DFT results

r²SCAN run on tetragonal SrTaO₃ [#127] finished: mean Bader basin volume (Sr) = 16.3 Å³, mean Bader basin volume (Ta) = 9.9 Å³, mean Bader basin volume (O) = 13.0 Å³
r2SCAN+rVV10 run on orthorhombic RbAuSe [#63] finished: nearest neighbours (Au–Se) = 2.43 Å, nearest neighbours (Rb–Se) = 3.43 Å
r2SCAN+rVV10 run on triclinic Ag₂HgAuI₆ [#1] finished: electrons per atom (filled shells, I 5p) = 5.4, band centre from the valence band top (filled shells, I 5p) = -2.51 eV
r²SCAN run on tetragonal Ca₂Ir₃ZnGa₄ [#115] finished: electrons per atom (filled shells, Ir 5d) = 8.3, band centre from the Fermi level (filled shells, Ir 5d) = -2.55 eV, electrons per atom (filled shells, Zn 3d) = 9.9, band centre from the Fermi level (filled shells, Zn 3d) = -7.72 eV, electrons per atom (filled shells, Ga 4s) = 1.3, band centre from the Fermi level (filled shells, Ga 4s) = -6.99 eV